{"formula": "YFI2", "sg": "P63/mmc", "case": "under biaxial strain of +3% in the (11-20) plane", "xc": "rVV10", "energy relative to the unstrained structure [meV per atom]": 7.756, "mean in-plane stress σ_∥ (positive = tensile) [GPa]": 1.329}